Calculated properties

Compound; System; Method; Remark; Segregation energy from the film's middle (negative if favorable) [eV per Ge]
free-standing (101) slab of tetragonal (P42/nmc) Hf0.5Zr0.5O2 with 6 cation layers; indexed on a 3.6 × 3.6 × 5.2 Å cell, Hf and Zr in alternate planes, with 2 H2O taken up on each face, doped with 1 Ge for Hf per 45 Å² cell, dopants in the outermost cation layer at the face with the higher vacuum level before doping; r²SCAN+rVV10; this method missed its lab check; -0.275